Within PBEsol on HSE06 geometries, the complex formed by B-site Mg and B-site Mg in h-BN (space group No. 194) (q = -1, S = 1/2, approximately C1 symmetry, experimental lattice) (remark: this charge is never the stable one) is found to have a net spin on all the B atoms of 0.03 electrons, a net spin on all the Mg atoms of 0.01 electrons and a net spin on all the N atoms of 0.96 electrons.